Calculated properties

Task: estimate the DFT-PBE result for the (1 1 0) IrCo₃ surface (space group Cmc2₁) (8.7 Å thick film).
Answer: average DOS within approximately ±0.2 eV of the Fermi level 1.268 states/eV per atom, electron spin polarization in an energy window around EF -48.07 % and maximum atom-resolved spin moment 1.925 Bohr magnetons

Q: What does DFT-PBEsol give for the (0 0 1) Pt2Mo-type VNi₂ surface (space group Immm) (11.3 Å thick film)?
A: The avg. NN distance rNN is 2.474 angstrom, the vertical distance between the film's topmost and bottommost nuclei is 9.902 angstrom and the shortest nearest-neighbor distance is 2.472 angstrom.

Q: What does PET-MAD-S 1.6 (machine-learned potential) give for MgGeN₂ (space group P3m1) (remark: without LO-TO splitting)?
A: The top zone-centre optical mode is 851 cm-1.

Task: estimate the DFT (LDA) result for the (1 1 0) rock-salt YBi surface (space group Fm-3m) (6.6 Å thick film) (remark: doubtful: it includes the strain energy of another functional's geometry).
Answer: specific surface energy 1.21 J m-2